Computed values

Task: estimate the DFT-r2SCAN result for W transport along the Σ11 (113)/[1-10] symmetric tilt grain boundary in face-centred cubic Ir (remark: this method missed its lab check).
Answer: segregation energy relative to the most stable site in bulk Ir (negative = favourable) -0.05 eV